V-Pd-Au compound VPd2Au (space group #160), (11-20)-oriented surface, 4.1 Å film by DFT-HSE06 (remark: doubtful) → density of states within about 0.2 eV of the Fermi level 0.543 states/eV per atom
Ag-Al compound Ag3Al5 (space group #10), v_Ag^{0} (next to 6 Ag and 6 Al), 32-atom cell by DFT-r2SCAN → mean outward shift of the defect site's first shell of neighbours -0.049 Å, largest shift of a host atom 0.069 Å
PbO (lead oxide) (space group #129), Rh_Pb, 1 in 16 by r2SCAN+rVV10 (remark: doubtful: it includes the strain energy of another functional's geometry) → substitution energy 2.55 eV
Hf2Zr4CO2 (space group C2/m) by DFT-r2SCAN → density 8.821 g/cm³, mean distance to the nearest neighbour 2.270 Å, lattice constant a 5.680 Å, lattice constant b 9.752 Å, lattice constant c 5.206 Å, β of the conventional cell 90.53 °